DFT results

With LAK + Landauer transport, we obtain for Ti at the Σ19 (331)[1-10] symmetric tilt grain boundary in fcc Al (replacing Al, 5.75 solute atoms per nm²) (remark: the same calculation in r2SCAN missed its lab check on pure metals' clean boundaries; may not be converged) a specific resistance added to the clean boundary's of 0.703 fΩ m², a specific resistance of 1.09 fΩ m², a mean electron reflection probability of 59.3 % and a Landauer conductance per area of 0.5466 ×10¹⁵ S/m². Calculations on the Σ5 (310) symmetric tilt grain boundary about the [001] axis in L12 Al3Sc, with Zn substituting for Sc (areal solute density 1.89 atoms/nm²) with LAK + Landauer transport (remark: the same calculation in r2SCAN missed its lab check on pure metals' clean boundaries; may not be converged) yield a specific resistance added to the clean boundary's of -0.1 fΩ m², a specific resistance of 1.71 fΩ m², a mean electron reflection probability of 49.7 % and a Landauer conductance per area of 0.2904 ×10¹⁵ S/m². With PBEsol + Landauer transport, we obtain for Mn substituting for Cu at the Σ5 (310)[001] symmetric tilt grain boundary in θ-CuAl2 (areal solute density 1.1 atoms/nm²) (remark: the same calculation in r2SCAN missed its lab check on pure metals' clean boundaries; may include another fault beside the boundary; the solute hardly binds there; the solute's site lies off the boundary plane; the functionals differ widely on the added resistance; what a magnetic solute adds depends strongly on the functional; the functionals differ on the solute's moment; may not be converged) a specific resistance added to the clean boundary's of 0.171 fΩ m², a specific resistance of 0.618 fΩ m², a mean electron reflection probability of 37.2 % and a Landauer conductance per area of 0.6013 ×10¹⁵ S/m². Calculations on the Mg-decorated Σ9 [1-10] (221) symmetrical tilt GB in CsCl-type NiAl (Mg on Ni sites) (areal solute density 4.06 atoms/nm²) with r²SCAN + Landauer transport (remark: this method missed its lab check on pure metals' clean boundaries; a lower structure may exist; may not be converged) yield a specific resistance added to the clean boundary's of -0.030 fΩ m², a specific resistance of 1.08 fΩ m², a mean electron reflection probability of 53.4 % and a Landauer conductance per area of 0.4935 ×10¹⁵ S/m². With r²SCAN + Landauer transport, we obtain for Cu substituting for Co at the Σ3 (112)[1-10] symmetric tilt grain boundary of fluorite CoSi2 (areal solute density 0.96 atoms/nm²) (remark: this method missed its lab check on pure metals' clean boundaries; may not be converged) a specific resistance added to the clean boundary's of -0.010 fΩ m², a specific resistance of 1.70 fΩ m², a mean electron reflection probability of 57.9 % and a Landauer conductance per area of 0.3414 ×10¹⁵ S/m². With r²SCAN + Landauer transport, we obtain for P at the Σ9 (114)[1-10] symmetric tilt grain boundary in fcc Rh (substituting for Rh, 0.82 solute atoms per nm²) (remark: this method missed its lab check on pure metals' clean boundaries; may not be converged) a specific resistance added to the clean boundary's of 0.044 fΩ m², a specific resistance of 0.454 fΩ m², a mean electron reflection probability of 51.9 % and a Landauer conductance per area of 1.142 ×10¹⁵ S/m². With r²SCAN + Landauer transport, we obtain for the Sc-decorated Σ17 (410)[001] symmetric tilt GB in face-centred cubic Cu (replacing Cu, 3.79 solute atoms per nm²) (remark: this method missed its lab check on pure metals' clean boundaries; may not be converged) a specific resistance added to the clean boundary's of 0.12 fΩ m², a specific resistance of 0.250 fΩ m², a mean electron reflection probability of 22.1 % and a Landauer conductance per area of 0.8854 ×10¹⁵ S/m². With r²SCAN + Landauer transport, we obtain for F at the Σ5 (210)[001] symmetric tilt grain boundary in bcc W (substituting for W, 1.11 solute atoms per nm²) (remark: this method missed its lab check on pure metals' clean boundaries; the functionals differ widely on the added resistance; may not be converged) a specific resistance added to the clean boundary's of -0.090 fΩ m², a specific resistance of 1.32 fΩ m², a mean electron reflection probability of 53.0 % and a Landauer conductance per area of 0.4009 ×10¹⁵ S/m². Calculations on Zn_Ru substitution at the Σ3 (111)[1-10] STGB in CsCl-type RuAl (areal solute density 1.62 atoms/nm²) with LAK + Landauer transport (remark: the same calculation in r2SCAN missed its lab check on pure metals' clean boundaries; may not be converged) yield a specific resistance added to the clean boundary's of 0.58 fΩ m², a specific resistance of 2.11 fΩ m², a mean electron reflection probability of 74.5 % and a Landauer conductance per area of 0.3536 ×10¹⁵ S/m². Calculations on Mg at the (10-13)[1-210] symmetric tilt grain boundary in hcp Ru (substituting for Ru, 4.5 solute atoms per nm²) with r²SCAN + Landauer transport (remark: this method missed its lab check on pure metals' clean boundaries; may not be converged) yield a specific resistance added to the clean boundary's of 0.346 fΩ m², a specific resistance of 0.664 fΩ m², a mean electron reflection probability of 53.8 % and a Landauer conductance per area of 0.8105 ×10¹⁵ S/m². Calculations on Cu replacing Si at a (011) twin boundary in NiSi (MnP-type) (areal solute density 3.01 atoms/nm²) with PBEsol + Landauer transport (remark: the same calculation in r2SCAN missed its lab check on pure metals' clean boundaries; the solute hardly binds there; the solute's site lies off the boundary plane; may not be converged) yield a specific resistance added to the clean boundary's of 0.54 fΩ m², a specific resistance of 2.32 fΩ m², a mean electron reflection probability of 56.9 % and a Landauer conductance per area of 0.2456 ×10¹⁵ S/m². Calculations on Ta solute at the Ir Σ5(310)[001] STGB (fcc) (replacing Ir, 1.07 solute atoms per nm²) with PBEsol + Landauer transport (remark: the same calculation in r2SCAN missed its lab check on pure metals' clean boundaries; may not be converged) yield a specific resistance added to the clean boundary's of 0.052 fΩ m², a specific resistance of 0.836 fΩ m², a mean electron reflection probability of 63.2 % and a Landauer conductance per area of 0.7563 ×10¹⁵ S/m². With PBEsol + Landauer transport, we obtain for Sn replacing Si at the (131) twin boundary of C54-type TiSi2 (2.74 solutes/nm², a < b < c setting) (remark: the same calculation in r2SCAN missed its lab check on pure metals' clean boundaries; may not be converged) a specific resistance added to the clean boundary's of -0.21 fΩ m², a specific resistance of 1.71 fΩ m², a mean electron reflection probability of 51.6 % and a Landauer conductance per area of 0.3014 ×10¹⁵ S/m². Calculations on Ti impurity at the bcc Mo Σ9 (221)[1-10] symmetric tilt GB (replacing Mo, 1.12 solute atoms per nm²) with PBEsol + Landauer transport (remark: the same calculation in r2SCAN missed its lab check on pure metals' clean boundaries; may not be converged) yield a specific resistance added to the clean boundary's of -0.064 fΩ m², a specific resistance of 0.782 fΩ m², a mean electron reflection probability of 49.2 % and a Landauer conductance per area of 0.6290 ×10¹⁵ S/m².